{"formula": "W4Nb4Ta", "sg": "I4/mmm", "xc": "r2SCAN meta-GGA", "atomic volume [Å³/atom]": 16.9}
{"formula": "Mo4Gd2O15", "sg": "P-1", "xc": "r2SCAN meta-GGA", "bulk modulus B_0 [GPa]": 63}
{"formula": "PdCuKF6", "sg": "P2", "xc": "r2SCAN meta-GGA", "electron band mass [m₀]": 34.00}
{"formula": "SnMg5La6", "sg": "Cmmm", "xc": "r2SCAN meta-GGA", "average volume of lanthanum atoms by Bader partitioning [Å3]": 31.1, "average volume of magnesium atoms by Bader partitioning [Å3]": 29.2, "average volume of tin atoms by Bader partitioning [Å3]": 43.6}
{"formula": "Rh6Nb5Ti", "sg": "Immm", "xc": "r2SCAN meta-GGA", "Re ε_r at 633 nm wavelength": -0.98, "ε_2 at 633 nm": 28}
{"formula": "CsAuN12", "sg": "C2/c", "xc": "HSE06 hybrid DFT", "calculated band-gap energy [eV]": 2.65}
{"formula": "Cr3CN", "sg": "Cmcm", "xc": "r2SCAN meta-GGA", "formation enthalpy [eV/atom]": -0.22}
{"formula": "C11H12N4O8Zn2", "sg": "P-1", "xc": "r2SCAN+rVV10 shifted to the HSE06 gap", "direct optical absorption onset E_onset at 1 μm⁻¹ [eV]": 3.24, "calculated onset energy in excess of the band gap E_g [eV]": 0.01, "direct optical absorption onset E_onset at 10 μm⁻¹ [eV]": 4.43, "direct absorption coefficient at 589 nm [per μm]": 0.00, "ideal solar cell efficiency η (thickness L = 0.5 μm, direct absorption) [%]": 1.3}
{"formula": "Ga5PtY3", "sg": "P-62m", "xc": "r2SCAN meta-GGA", "Y 4d projected DOS at the Fermi level (states/eV per Y atom)": 0.43, "Pt 5d projected DOS at the Fermi level (states/eV per Pt atom)": 0.073, "Ga 4s projected DOS at the Fermi level (states/eV per Ga atom)": 0.011, "Ga 4p projected DOS at the Fermi level (states/eV per Ga atom)": 0.11}
{"formula": "BiAs3", "sg": "R-3m", "xc": "r2SCAN+rVV10", "electric field gradient V_zz at Bi [×10²¹ V/m²]": -2.01, "asymmetry parameter of the electric field gradient at Bi": 0.00, "Bi quadrupolar coupling constant C_Q (absolute value) [MHz]": 20.5, "highest nuclear quadrupole resonance frequency of bismuth [MHz]": 3.41, "electric field gradient V_zz at As [×10²¹ V/m²]": -7.70, "asymmetry parameter of the electric field gradient at As": 0.94}
{"formula": "Rb2Mg2O3", "sg": "P21/c", "xc": "HSE06 hybrid DFT", "calculated direct gap E_g^dir [eV]": 4.59, "calculated band gap with SOC [eV]": 4.52}
{"formula": "La8GeBi3Te4", "sg": "R-3m", "xc": "r2SCAN+rVV10", "DOS(E_F) (with SOC) [per eV per atom]": 0.44}
{"formula": "Mg5SrGe3", "sg": "Cmcm", "xc": "r2SCAN meta-GGA", "mean Bader charge on strontium atoms [e]": 1.43, "mean Bader charge on magnesium atoms [e]": 1.51, "mean Bader charge on germanium atoms [e]": -3.00}
{"formula": "CaGa2Cl8", "sg": "C2/c", "xc": "r2SCAN+rVV10", "mean Bader charge on calcium atoms [e]": 1.64, "mean Bader charge on gallium atoms [e]": 1.66, "mean Bader charge on chlorine atoms [e]": -0.62}
{"formula": "UK3O2F5", "sg": "I41/a", "xc": "r2SCAN meta-GGA", "electric field gradient V_zz at U [×10²¹ V/m²]": 97.7, "asymmetry parameter of the electric field gradient at U": 0.05, "electric field gradient V_zz at O [×10²¹ V/m²]": 1.42, "asymmetry parameter of the electric field gradient at O": 0.51, "O quadrupolar coupling constant C_Q (absolute value) [MHz]": 0.881, "highest nuclear quadrupole resonance frequency of oxygen [MHz]": 0.253}
{"formula": "GaBi3S6", "sg": "Cmc21", "xc": "r2SCAN+rVV10", "elastic stiffness C44 [GPa]": 18.5, "elastic stiffness C55 [GPa]": 18.0, "elastic stiffness C66 [GPa]": 15.3}
{"formula": "Hg3Li5", "sg": "Cmmm", "xc": "r2SCAN meta-GGA", "volume-specific absorption cross-section σ_abs/V of a small sphere in H₂O (400–700 nm) [μm²/μm³]": 16, "volume-specific absorption cross-section σ_abs/V of a small sphere in H₂O (700–1350 nm) [μm²/μm³]": 2.4}
{"formula": "Co23Zr6", "sg": "Fm-3m", "xc": "r2SCAN meta-GGA", "bulk modulus B_0 [GPa]": 173}
{"formula": "Na2CeMgS4", "sg": "P2/m", "xc": "r2SCAN meta-GGA", "E_g (r2SCAN, no SOC) [eV]": 1.36}
{"formula": "MoBa2CsF8", "sg": "P2/m", "xc": "r2SCAN+U", "atomic volume [Å³/atom]": 19.0}
{"formula": "MgNbIrCu", "sg": "F-43m", "xc": "r2SCAN meta-GGA", "bulk modulus B_0 [GPa]": 176}
{"formula": "Y3SeS2", "sg": "Immm", "xc": "r2SCAN meta-GGA", "bulk modulus B_0 [GPa]": 94}
{"formula": "TiCu6GeSe8", "sg": "F-43m", "xc": "r2SCAN meta-GGA", "Re ε_r at 633 nm wavelength": 7.5, "ε_2 at 633 nm": 5.5}
{"formula": "ZnPtTiMg", "sg": "F-43m", "xc": "r2SCAN meta-GGA", "L*": 76, "CIELAB a*": 4, "CIELAB yellow-blue coordinate b*": -1, "CIELAB chroma C*": 5}
{"formula": "Hf8C3N2", "sg": "C2/m", "xc": "r2SCAN meta-GGA", "Re ε_r at 633 nm wavelength": 2.9, "ε_2 at 633 nm": 19}
{"formula": "NbNp2Na3N6", "sg": "P-1", "case": "237Np Mössbauer spectrum", "xc": "r2SCAN meta-GGA", "⟨δ⟩ relative to NpAl2 [mm/s]": -31}
{"formula": "PbPtCrO6", "sg": "P-31c", "xc": "r2SCAN meta-GGA", "ΔE_hull [meV atom⁻¹]": 167, "atomization energy per atom [eV/atom]": 4.44, "volumetric mass density [g cm⁻³]": 8.78, "formation energy E_f calculated with spin–orbit coupling (SOC) [eV/atom]": -1.199}
{"formula": "Cu5Rb3O4", "sg": "P21/c", "xc": "r2SCAN meta-GGA", "electron effective mass along [010] [m₀]": 0.95, "electron mass 23° off the [101] direction [m₀]": 2.1, "electron mass 2° off the [10−1] direction [m₀]": 2.7}
{"formula": "ordered BeTe0.75Se0.25", "sg": "P-4m2", "xc": "r2SCAN shifted to the HSE06 gap", "ordinary index n_o at 589 nm (E ⊥ c)": 2.69, "real part of the refractive index for E ∥ c at 589 nm": 2.70}
{"formula": "Ga2InRhSc4", "sg": "R-3m", "xc": "r2SCAN meta-GGA", "occupation n_5p per In atom": 2.4, "In 5p-band center vs. E_F (occupied states) [eV]": -2.95, "occupation n_4s per Ga atom": 1.2, "Ga 4s-band center vs. E_F (occupied states) [eV]": -6.80, "occupation n_4p per Ga atom": 2.5, "Ga 4p-band center vs. E_F (occupied states) [eV]": -2.68}
{"formula": "tin triphosphide", "sg": "R-3m", "experiment": "density = 4.1 g/cm³ (273 K)", "xc": "r2SCAN meta-GGA", "shear modulus [GPa]": 29.0, "E-modulus [GPa]": 72.4, "Poisson's ratio": 0.25, "volumetric mass density [g cm⁻³]": 4.13, "hydrostatic bulk modulus [GPa]": 43.5, "universal elastic anisotropy index": 2.0}
{"formula": "GaNbTaC", "sg": "P-3m1", "xc": "r2SCAN meta-GGA", "mean Bader charge on tantalum atoms [e]": 1.34, "mean Bader charge on niobium atoms [e]": 1.27, "mean Bader charge on gallium atoms [e]": -0.68, "mean Bader charge on carbon atoms [e]": -1.94}